Within PBEsol, RbAuF6 (R-3) is found to have a ΔEf of -1.55 eV atom⁻¹.